{"formula": "[CeCl(OH)(H2O)6]²⁺(aq)", "case": "dodecahedral, singlet", "xc": "ωB97M-V/SMD//B3LYP-D4 with no outer waters", "WBO(Ce–Cl)": 0.91, "Wiberg bond order of the Ce–hydroxide bond": 1.37, "smallest Wiberg bond order among the Ce–OH2 bonds": 0.35, "largest Ce–O(water) Wiberg bond index": 0.38}